Simulation summary

r2SCAN-D4/SMD//B3LYP-D4 gives HF-induced splitting of In(OH)2(H2O)-OIn(OH)2(H2O) (In2O3 model cluster) at its In–O bond under aqueous conditions (3 extra explicit H2O, [etchant] = 1 M, incoming ligand coordinates to the metal first) (remark: this method missed its lab check; the metal has fewer neighbors than in many solids, so may react far more easily than its film; the metal may hold too few waters; ωB97M-V's barriers on metals are below measured ones; forms with a further bridge, which can be much lower, were left out) a ΔG‡ at 25 °C (maximum rise in G from the reactants or any prior minimum) of 33.6 kJ/mol and a lg(k/s⁻¹) per bond from Eyring theory at 25 °C and c(etchant) = 1 mol/L of 6.9.
DLPNO-CCSD(T)/CBS//B3LYP-D4 plus ωB97M-V/SMD solvation gives the aqueous oxidation of the In-P bond of In(OH)2(H2O)-PH2 (a cluster model of InP) by H2O2 (1 further explicit water, etchant at 1 mol/L, an alternative to the lowest path found, multistep oxidation) (remark: this method missed its lab check; the metal has fewer neighbors than in many solids, so may react far more easily than its film; the metal may hold too few waters; ωB97M-V's barriers on metals are below measured ones) a ΔG‡ at 25 °C (maximum rise in G from the reactants or any prior minimum) of 112.0 kJ/mol.
PBE0-D3(BJ)/SMD//B3LYP-D4 predicts that the aqueous cleavage of the Zr-O bond of Zr(OH)3-OZr(OH)3 (a cluster model of ZrO2) by F⁻ (1 further explicit water, etchant at 1 mol/L, a path on which the metal first binds the new group) (remark: this method missed its lab check; the metal has fewer neighbors than in many solids, so may react far more easily than its film; the metal may hold too few waters; with so few waters the barrier may be far off; ωB97M-V's barriers on metals are below measured ones; forms with a further bridge, which can be much lower, were left out) has a ΔG‡ at 25 °C (maximum rise in G from the reactants or any prior minimum) of 58.5 kJ/mol and a lg(k/s⁻¹) per bond from Eyring theory at 25 °C and c(etchant) = 1 mol/L of 2.5.
DLPNO-CCSD(T)/CBS//B3LYP-D4 plus ωB97M-V/SMD solvation predicts that aqueous-phase hydrolytic Si–Br bond scission facilitated by HF in the Si(SiH3)3–Br cluster representing a halogen-etched Si surface (plus 3 explicit H2O, etchant conc. 1 M, proceeding associatively) (remark: this method missed its lab check; another of the molecules may react from a side branch more easily; rough, as its top isn't a saddle) has a ΔG‡ at 25 °C (maximum rise in G from the reactants or any prior minimum) of 46.1 kJ/mol and a lg(k/s⁻¹) per bond from Eyring theory at 25 °C and c(etchant) = 1 mol/L of 4.7.
ωB97M-V/C-PCM//B3LYP-D4 gives the aqueous oxidation of the Si-C bond of Si(OSiH3)2(OH)-CH3 (a cluster model of a low-k organosilicate) by peracetic acid (3 further explicit waters, etchant at 1 mol/L, multistep oxidation) (remark: this method missed its lab check; probably too high, as this functional overestimates saddles with a long O-O bond) a ΔG‡ at 25 °C (maximum rise in G from the reactants or any prior minimum) of 168.1 kJ/mol and a lg(k/s⁻¹) per bond from Eyring theory at 25 °C and c(etchant) = 1 mol/L of -16.7.
ωB97M-V/SMD//B3LYP-D4 predicts that aqueous H2O2 oxidation of the Si–H bond of SiH2(NH2)–H as a molecular model of hydrogen-rich nitride or polysilazane (3 additional explicit water molecules, 1 M etchant, stepwise oxidation) (remark: this method missed its lab check; probably overstates the barrier, as another protonated group would leave first; probably too high, as this functional overestimates saddles with a long O-O bond) has a ΔG‡ at 25 °C (maximum rise in G from the reactants or any prior minimum) of 97.8 kJ/mol, a lg(k/s⁻¹) per bond from Eyring theory at 25 °C and c(etchant) = 1 mol/L of -4.3 and a log_10 of the per-bond second-order Eyring rate constant (M⁻¹ s⁻¹) at 25 °C in the dilute limit of -0.7.
ωB97M-V/C-PCM//B3LYP-D4 predicts that peroxyacetic acid/HF oxidation of the Ge-Ge bond in GeH2(OH)-GeH3, a cluster model of germanium, in water (microsolvated by 3 additional waters, 1 M etchant with its components preassociated, oxidation via a stepwise route) (remark: this method missed its lab check; probably too high, as this functional overestimates saddles with a long O-O bond; ωB97M-V's barriers for Ge and SiGe are far above those from measured etch rates) has a ΔG‡ at 25 °C (maximum rise in G from the reactants or any prior minimum) of 109.6 kJ/mol and a log10 of the per-bond transition state theory rate in s⁻¹ at 25 °C with 1 M preformed etchant complex of -6.4.
ωB97M-V/SMD//B3LYP-D4 gives hydrolysis of the Zn–S bond in the ZnS cluster model Zn(OH)(H2O)2-SH by H2O in aqueous solution (pure-water hydrolysis, 3 explicit water molecules added) (remark: this method missed its lab check; the metal has fewer neighbors than in many solids, so may react far more easily than its film; the metal may hold too few waters; ωB97M-V's barriers on metals are below measured ones) a ΔG‡ at 25 °C (maximum rise in G from the reactants or any prior minimum) of 62.6 kJ/mol and a lg(k/s⁻¹) per bond from Eyring theory in pure H2O at 25 °C of 1.8.
LC-ωPBE-D3(BJ)/SMD//B3LYP-D4 gives the Si–N bond-breaking reaction of Si(NH2)2(OH)-N(SiH3)2 (a cluster representing silicon nitride) with F⁻ and NH4⁺ in water (associative mechanism, not the lowest pathway located, 3 additional explicit waters, preformed etchant complex at 1 mol/L) (remark: this method missed its lab check; ωB97M-V's Si-N barriers are far below those from measured etch rates) a ΔG‡ at 25 °C (maximum rise in G from the reactants or any prior minimum) of 84.1 kJ/mol.
r2SCAN-D4/SMD//B3LYP-D4 predicts that the aqueous cleavage of the Ge-O bond of Ge(OH)3-OGe(OH)3 (a cluster model of GeO2) by HF (2 further explicit waters, etchant at 1 mol/L, associative path) (remark: this method missed its lab check) has a ΔG‡ at 25 °C (maximum rise in G from the reactants or any prior minimum) of 27.9 kJ/mol and a lg(k/s⁻¹) per bond from Eyring theory at 25 °C and c(etchant) = 1 mol/L of 7.9.
ωB97M-V/C-PCM//B3LYP-D4 gives the aqueous cleavage of the Si-N bond of SiF3-NHSi(OH)3 (a cluster model of silicon nitride) by water (helped by H3PO4) (3 further explicit waters, etchant at 1 mol/L, an alternative to the lowest path found, associative path) (remark: this method missed its lab check; ωB97M-V's Si-N barriers are far below those from measured etch rates) a ΔG‡ at 25 °C (maximum rise in G from the reactants or any prior minimum) of 60.9 kJ/mol.
r2SCAN-D4/SMD//B3LYP-D4 gives the oxidative attack of H2O2 on the Cd–Te bond of the Cd(OH)(H2O)2–TeH cluster model of CdTe in water (3 additional explicit water molecules, 1 M etchant, stepwise oxidation) (remark: this method missed its lab check; B3LYP-D4 and ωB97M-V disagree, so the saddle may be misplaced; the metal has fewer neighbors than in many solids, so may react far more easily than its film; the metal may hold too few waters; ωB97M-V's barriers on metals are below measured ones) a Gibbs energy of activation at 25 °C taken as the largest increase from the reactants or any preceding minimum on or off the reaction path of 46.9 kJ/mol and a lg(k/s⁻¹) per bond from Eyring theory at 25 °C and c(etchant) = 1 mol/L of 4.6.
PBE0-D3(BJ)/SMD//B3LYP-D4 gives OH⁻-mediated Al–P bond scission in the AlP model cluster AlCl2(H2O)-PH2 in water (3 more H2O in the explicit shell, etchant at 1 mol/L, alternative route, not the lowest found, hydrolysis) (remark: this method missed its lab check; the metal has fewer neighbors than in many solids, so may react far more easily than its film; the metal may hold too few waters; ωB97M-V's barriers on metals are below measured ones) a ΔG‡ at 25 °C (maximum rise in G from the reactants or any prior minimum) of 53.2 kJ/mol.
ωB97M-V/C-PCM//B3LYP-D4 predicts that Si(OH)3-OH + OH⁻ in water (Si-O bond cleavage) (plus 6 explicit H2O, etchant conc. 1 M, proceeding associatively) (remark: this method missed its lab check) has a ΔG‡ at 25 °C (maximum rise in G from the reactants or any prior minimum) of 53.9 kJ/mol and a lg(k/s⁻¹) per bond from Eyring theory at 25 °C and c(etchant) = 1 mol/L of 3.4.
PBE0-D3(BJ)/SMD//B3LYP-D4 gives the Si–N bond-breaking reaction of Si(NH2)(OH)2-NH2 (a cluster representing silicon nitride) with F⁻ and NH4⁺ in water (associative mechanism, not the lowest pathway located, 3 additional explicit waters, preformed etchant complex at 1 mol/L) (remark: this method missed its lab check; ωB97M-V's Si-N barriers are far below those from measured etch rates) a ΔG‡ at 25 °C (maximum rise in G from the reactants or any prior minimum) of 48.2 kJ/mol.
PBE0-D3(BJ)/SMD//B3LYP-D4 gives the oxidative attack of H2O2 on the Si–Sn bond of the SiH3–SnH3 cluster model of SiGeSn in water (3 further explicit waters, etchant at 1 mol/L, a second alternative to the lowest path found, multistep oxidation) (remark: this method missed its lab check) a ΔG‡ at 25 °C (maximum rise in G from the reactants or any prior minimum) of 116.0 kJ/mol.
LC-ωPBE-D3(BJ)/SMD//B3LYP-D4 gives hydrolytic cleavage of the silicon–germanium bond of the SiGe model compound Si(GeH3)3-GeH3 facilitated by aqueous H3PO4 (3 additional explicit water molecules, 1 M etchant, direct pathway without adduct formation) (remark: this method missed its lab check; rough, as its top isn't a saddle; ωB97M-V's barriers for Ge and SiGe are far above those from measured etch rates) a ΔG‡ at 25 °C (maximum rise in G from the reactants or any prior minimum) of 154.7 kJ/mol and a lg(k/s⁻¹) per bond from Eyring theory at 25 °C and c(etchant) = 1 mol/L of -14.3.
ωB97M-V/SMD//B3LYP-D4 predicts that the aqueous cleavage of the Ge-O bond of Ge(OH)3-OSiH3 (a cluster model of SiGe's oxide) by acid hydrolysis with H3O⁺ (2 further explicit waters, etchant at 1 mol/L, an alternative to the lowest path found, associative path) (remark: this method missed its lab check; probably too high, as the hydronium must stay beside the bond) has a ΔG‡ at 25 °C (maximum rise in G from the reactants or any prior minimum) of 59.6 kJ/mol.
LC-ωPBE-D3(BJ)/SMD//B3LYP-D4 gives the aqueous cleavage of the Ge-Se bond of GeH2(OH)-SeGeH3 (a cluster model of GeSe) by HCl (3 further explicit waters, etchant at 1 mol/L, its parts already together, associative path) (remark: this method missed its lab check) a ΔG‡ at 25 °C (maximum rise in G from the reactants or any prior minimum) of 56.1 kJ/mol and a log10 of the per-bond transition state theory rate in s⁻¹ at 25 °C with 1 M preformed etchant complex of 3.0.
LC-ωPBE-D3(BJ)/SMD//B3LYP-D4 predicts that the wet-etch step in which aqueous F⁻ breaks the Si-N bond of the SiCN cluster model SiF3-NHSi(CH3)3 (3 additional explicit H₂O, etchant at 1 mol L⁻¹, alternative pathway (associative) rather than the lowest found) (remark: this method missed its lab check; ωB97M-V's Si-N barriers are far below those from measured etch rates) has a ΔG‡ at 25 °C (maximum rise in G from the reactants or any prior minimum) of 58.1 kJ/mol.
r2SCAN-D4/SMD//B3LYP-D4 predicts that the aqueous cleavage of the Si-N bond of Si(OPO(OH)2)(OH)2-NHSiH3 (a cluster model of nitride in phosphoric acid) by water (helped by NH3) (3 additional explicit H₂O, etchant at 1 mol L⁻¹, alternative pathway (associative) rather than the lowest found) (remark: this method missed its lab check; ωB97M-V's Si-N barriers are far below those from measured etch rates) has a ΔG‡ at 25 °C (maximum rise in G from the reactants or any prior minimum) of 57.2 kJ/mol.
PBE0-D3(BJ)/SMD//B3LYP-D4 gives N(CH3)4⁺-assisted Ge–Si cleavage by aqueous OH⁻ in the GeH(SiH3)(OH)-SiH3 model of SiGe (associative mechanism, not the lowest pathway located, 3 additional explicit waters, preformed etchant complex at 1 mol/L) (remark: this method missed its lab check; the vibrations don't confirm a saddle; ωB97M-V's barriers for Ge and SiGe are far above those from measured etch rates) a ΔG‡ at 25 °C (maximum rise in G from the reactants or any prior minimum) of 82.9 kJ/mol.
r2SCAN-D4/SMD//B3LYP-D4 gives Ge–O bond cleavage by aqueous F⁻ in Ge(OH)3-OSiH3 (a cluster model of SiGe oxide) (etchant at 1 mol/L, no additional explicit waters, associative path) (remark: this method missed its lab check; with so few waters the barrier may be far off) a ΔG‡ at 25 °C (maximum rise in G from the reactants or any prior minimum) of 67.8 kJ/mol and a lg(k/s⁻¹) per bond from Eyring theory at 25 °C and c(etchant) = 1 mol/L of 0.9.
PBE0-D3(BJ)/SMD//B3LYP-D4 predicts that the aqueous cleavage of the Ge-O bond of GeF3-OSi(OH)3 (a cluster model of a silicate of Ge) by HF with H3O⁺ (3 further explicit waters, etchant at 1 mol/L, its parts already together, associative path) (remark: this method missed its lab check) has a ΔG‡ at 25 °C (maximum rise in G from the reactants or any prior minimum) of 33.7 kJ/mol and a log10 of the per-bond transition state theory rate in s⁻¹ at 25 °C with 1 M preformed etchant complex of 6.9.